Calculated properties

compound, space group, functional, share of polar phonons in the pure crystal's scattering of holes at 600 K [%], ratio of the best axis's peak power factor with holes at 600 K by AMSET to the worst axis's at that doping, peak power factor with holes at 600 K by AMSET along the best axis [μW/(cm K²)], conductivity with 10¹⁹ holes per cm³ at 600 K by AMSET [S/cm], mobility with 10¹⁹ holes per cm³ at 600 K by AMSET [cm²/(V s)]
Ga2GeSe, I-42d, "AMSET without the carriers' screening of phonons (r2SCAN's bands fitted to HSE06's, with spin-orbit coupling)", 88, 1.0, 45.5, 52, 32